First-principles data

amorphous-phase InGaZnO₄, H atom (neighbours Zn at 1.72 Å (which has 4 O), Ga at 1.74 Å (4 O); nearest O at 2.67 and 2.70 Å) at an O vacancy holding one H (charge -1; as H on metal; the missing O was bonded to 2 Ga and 1 Zn; nearest metals Ga at 1.9 Å, Zn at 2.1 Å, Ga at 2.7 Å, Ga at 3.1 Å and Zn at 3.4 Å) by LAK on r2SCAN geometries (remark: such values missed their lab check, which had only other elements; a learned potential made the glass; it may ionize in a larger cell; metals trap two of the electrons, and in HSE06 such forms are almost never as stable as charge +1) => quadrupolar coupling C_Q(²H) 0.081 MHz, electric field gradient asymmetry parameter 0.04